Simulation summary

When intermetallic Fe3CoPd4Ni4 (space group Pmm2, orthorhombic) (+0.8% isotropic strain within the (001) plane) is calculated with EAM (force field), the energy difference ΔE with respect to the unstrained lattice is 0.617 meV/atom and the mean in-plane stress (negative in compression) is 0.952 GPa.
We ran r²SCAN on ordered Hf0.25Zr0.25Ti0.5Se2 (space group C222, orthorhombic) and found that its volumetric mass density is 5.521 g/cm³, its mean distance to the closest neighbouring atom is 2.570 Å, its length of lattice vector a is 7.373 Å, its lattice parameter b is 11.03 Å, its length of lattice vector c is 7.374 Å and its mean distance d_avg of the 3 nearest atoms from the Se site is 2.604 Å.
We ran r²SCAN on B2 RuTi (space group Pm-3m, cubic) (-1.2% axial strain in the [110] direction) and found that its lowest q = 0 optical phonon frequency ν_opt (minus sign if imaginary) is 228.4 cm⁻¹.
When CdPbSSe (space group R3m, rhombohedral) (+3% equibiaxial strain in (0001), other strain components zero) is calculated with rev-vdW-DF2 (remark: doubtful), the m_e* is 0.24 m₀.
When calcium aluminum germanide (CaAl2Ge2) (space group P-3m1, trigonal) (uniaxial ε_[0001] = +1.6%, ε_⊥ = 0) is calculated with GGA-PBE, the mean distance to the closest neighbouring atom is 2.665 Å, the minimum first-shell coordination distance d_min of Ca is 3.082 Å and the longest Ca–X distance (X = first-shell neighbor) is 3.082 Å.
When SiSn (space group P63mc) is calculated with GGA-PBEsol, the relative energy vs. the Cm polymorph is 29.53 meV/atom.
We ran PBE+D3 on thallium sodium silver oxide (TlNa2AgO2) (space group I4mm, tetragonal) and found that its m_e* is 0.94 m₀.
We ran GGA-PBE on HfC (space group Fm-3m) (on the lattice of TaC) and found that its mean distance to the closest neighbouring atom is 2.239 Å and its mean distance d_avg of the 6 nearest atoms from the Hf site is 2.239 Å.
We ran GGA-PBE on intermetallic Nb4Co7Cu (space group P2/m, monoclinic) (+1% axial strain in the [001] direction) and found that its length of lattice vector a is 4.734 Å, its lattice parameter b is 4.779 Å, its length of lattice vector c is 6.813 Å, its volumetric mass density is 9.134 g/cm³, its mean distance to the closest neighbouring atom is 2.492 Å and its minimum first-shell coordination distance d_min of Nb is 2.752 Å.
When ordered Sc0.5Al0.25Ga0.25N (space group P4/mmm, tetragonal) is calculated with PET-MAD-S 1.6 (machine-learned potential), the volume per atom is 10.2 Å3/atom.
We ran PBE+D3(BJ) on K5AuCO (space group R3m) (remark: doubtful: it includes the strain energy of another functional's geometry) and found that its ΔH_f is 0.05 eV atom⁻¹.
When BaCdPF (space group P4/nmm) is calculated with HSE06@PBE, the calculated band-gap energy is 1.87 eV.
When Cd5MgS3Te3 (space group Pm, monoclinic) is calculated with GGA-PBE, the volume per atom is 30.0 Å3/atom.
We ran GGA-PBEsol on titanium vanadium carbide (TiVC2) (space group R-3m, rhombohedral) and found that its volume per atom is 9.3 Å3/atom.
We ran GGA-PBEsol on Li2NO2P (space group Cmc2_1, orthorhombic) and found that its static dielectric constant ε_0 is 6.5.
We ran vdW-DF on ordered Si1.5Ge0.5C (space group I-4m2, tetragonal) (+0.8% axial strain in the [110] direction) and found that its calculated band-gap energy is 0.00 eV.